C5H8LiNO4 (space group P212121, orthorhombic); r²SCAN+rVV10; effective hole mass parallel to b 2.0 m_0; a-axis hole mass mh,a 13 m_0; hole mass parallel to the c-axis 27 m_0
BaAg2Ga6 (space group Immm, orthorhombic); r²SCAN; N(EF) 0.31 per eV per atom
Rh2IrIn4 (space group R-3m, rhombohedral); r²SCAN; interband part of Im ε(ω) at a photon energy of 3 eV 8.1; interband part of Im ε(ω) at a photon energy of 5 eV 9.5
SrThN2 (space group R-3m, rhombohedral); r²SCAN; thorium 6d occupation number per atom 1.9; occupied Th 6d band centre relative to the VBM -1.92 eV; thorium 5f occupation number per atom 0.6; occupied Th 5f band centre relative to the VBM -1.12 eV; nitrogen 2p occupation number per atom 4.2; occupied N 2p band centre relative to the VBM -1.32 eV
La2AlSn2 (space group Immm); r²SCAN; R(450 nm) 51 %; R(550 nm) 53 %; R(633 nm) 53 %; R(650 nm) 53 %
ErGa3 (space group Pm-3m); r²SCAN; electric field gradient Vzz at Er 0.00 ×10²¹ V/m²; electric field gradient Vzz at Ga 7.42 ×10²¹ V/m²; electric field gradient asymmetry η at the gallium nucleus 0.00; magnitude of the Ga quadrupole coupling constant 30.7 MHz; highest nuclear quadrupole resonance frequency of gallium 15.3 MHz
keithconnite (Pd20Te7); r²SCAN; intraband plasma frequency 2.27 eV; Fermi velocity vF (rms) 2.67 ×10⁵ m/s; ρ·λ 27.7 ×10⁻¹⁶ Ω m²; minimum unscreened plasma frequency 2.12 eV; ωp,max 2.54 eV; resistivity–mean free path product along the best axis 22.0 ×10⁻¹⁶ Ω m²
CePu2O4 (space group Fd-3m, cubic); r²SCAN+U; absolute value of the spin moment μS at the Ce site (SOC included) 1.11 μ_B; absolute value of the spin moment μS at the Pu site (SOC included) 4.34 μ_B; total spin magnetic moment with spin-orbit coupling 11.67 μB per formula unit